Calculated properties

| Compound | System | Theory | Remark | Nuclear quadrupole coupling constant C_Q of ⁶⁷Zn [MHz] |
|---|---|---|---|---|
| amorphous InGaZnO4 (cooled at 270 K/ps) | Zn atom (bonded to 4 O; 3.25 Å from the defect) at interstitial H (charge -1; as H on metal; nearest metals Zn at 1.6 Å, In at 1.9 Å, Zn at 2.9 Å, In at 3.1 Å and Ga at 3.2 Å) | HSE06 on r²SCAN geometries | such values missed their lab check; a learned potential made the glass; usually not the lowest form at this charge | 33.0 |